Task: estimate the LDA on r²SCAN+rVV10 geometries result for an isolated slab with 6 metal-atom layers built from bulk ferroelectric Pca21 Hf0.5Zr0.5O2 in the (001) orientation (polarization along c, alternating Hf and Zr planes, 1×2 surface cell, 2 × (OH⁻ on +P, H⁺ on −P), 1 Ba on Hf sites and 1 O vacancy per 53 Å² cell, dopants in the surface cation layer on the −P side) (remark: not checked against measurements).
Answer: solution energy per Ba from rock-salt (B1) BaO, precipitating monoclinic HfO2 -2.217 eV per Ba

Q: What does PBEsol on r²SCAN+rVV10 geometries give for a freestanding ZrO2 membrane with (-111) faces and 6 cation layers, derived from the monoclinic P21/c polymorph (bare slab, 1 Ba_Zr + 1 V_O per 44 Å² cell, Ba in the middle layers) (remark: not checked against measurements)?
A: The solution energy per Ba from rock-salt (B1) BaO, precipitating monoclinic ZrO2 is 1.607 eV per Ba and the absolute change in vacuum-level offset upon doping is 0.22 eV.

Q: What does LDA on r²SCAN+rVV10 geometries give for a free-standing (101) film of 6 cation layers cut from anatase (I41/amd) TiO2 (2×1 cell, bare, doped with 1 Ba for Ti and 1 O vacancy per 39 Å² cell, dopants in the outermost cation layer) (remark: not checked against measurements)?
A: The solution energy (taking up rock-salt BaO and giving off rutile TiO2) is -0.556 eV per Ba and the doping-induced shift of the dopant-side vacuum level relative to the far-side vacuum level is -2.43 eV.